Calculated properties

Crystal & Functional & Remark & Result \\
\hline
Nb(100) [Im-3m]/SnO(001) [P4/nmm] & r2SCAN+rVV10 & this method failed a lab check: work of separation & separation work 1.23 J m⁻² \\
PtS(101) [P4₂/mmc]/CsPbF₃(110) [Pm-3m], lattice match 3 & r2SCAN+rVV10 & - & separation work 0.602 J m⁻²; d_min (film–substrate) 2.04 Å; interfacial dipole shift 1.00 eV \\
Ba₃As₁₄(010) [P2₁/c]/KErTe₂(10-14) [R-3m] & r2SCAN+rVV10 & - & separation work 0.460 J m⁻²; d_min (film–substrate) 2.77 Å; interfacial dipole shift 0.276 eV \\
LiBr(100) [Fm-3m]/GaAs(100) [F-43m], lattice match 2 & r2SCAN+rVV10 & - & separation work 0.506 J m⁻²; d_min (film–substrate) 2.73 Å; interfacial dipole shift -0.492 eV \\
La₂O₃(0001) [P-3m1]/RbErO₂(10-14) [R-3m], lattice match 2 & r2SCAN+rVV10 & - & separation work 0.949 J m⁻²; d_min (film–substrate) 2.31 Å; interfacial dipole shift 1.69 eV \\
P63/m Ca5P3O12F(11-20) on P21/c Ba3P14(011) & r2SCAN+rVV10 & - & separation work 0.444 J m⁻²; d_min (film–substrate) 2.65 Å; interfacial dipole shift -1.23 eV \\
MoO₃(100) [Pnma]/YCuO₂(10-10) [P6₃/mmc] & r2SCAN+rVV10 & - & separation work 0.893 J m⁻²; d_min (film–substrate) 2.31 Å; interfacial dipole shift 1.64 eV \\
P-3m1 MgBe2N2(0001) on R-3c Al6Ge5(10-11) & r2SCAN+rVV10 & - & separation work 0.723 J m⁻²; d_min (film–substrate) 1.99 Å; interfacial dipole shift -1.48 eV \\
Fm-3m Na2O(110) on F-43m GaP(110) & r2SCAN+rVV10 & - & separation work 1.60 J m⁻²; d_min (film–substrate) 1.96 Å; interfacial dipole shift -3.54 eV \\
Ta₃AlC₂(0001) [P6₃/mmc]/PbS(111) [Fm-3m] & r2SCAN+rVV10 & this method failed a lab check: work of separation & separation work 2.06 J m⁻² \\
LaGaO₃(110) [Pnma]/PbO(100) [Pbcm] & r2SCAN+rVV10 & - & separation work 0.405 J m⁻²; d_min (film–substrate) 2.66 Å; interfacial dipole shift 0.107 eV \\
Fm-3m Cs2SnCl6(110) on I-42d CuGaS2(110) & r2SCAN+rVV10 & - & separation work 0.286 J m⁻²; d_min (film–substrate) 2.48 Å; interfacial dipole shift -0.845 eV \\